Simulation summary

Lu<sub>4</sub>S<sub>4</sub>TeSe (C2/m) was studied in HSE (remark: doubtful: it includes the strain energy of another functional's geometry), where its ΔE<sub>mix</sub> vs. Immm Lu<sub>2</sub>S<sub>2</sub>Se and Immm Lu<sub>2</sub>S<sub>2</sub>Te equals 12.29 meV/atom.